When a Re_Si center in α-quartz SiO2 (space group P3_221, No. 154) (charge +1, spin 1, about C2 symmetry, nucleus: Si with 4 O at 1.60 to 1.66 Å, 3.21 Å from the atom with the most spin, mean of 2 alike) is calculated with PBEsol on HSE06 geometries (remark: the isotropic part lacks core polarization), the ²⁹Si isotropic hf coupling (Axx + Ayy + Azz)/3 is -13.9 MHz and the anisotropic HF interaction constant b for ²⁹Si (defined by A∥ = a + 2b) is -1.33 MHz.

When initially bare Ir(100), after adsorbing 3.4 S per nm² (1.18 nm² cell) is calculated with r²SCAN+rVV10, the number of broken back bonds per cell is 0.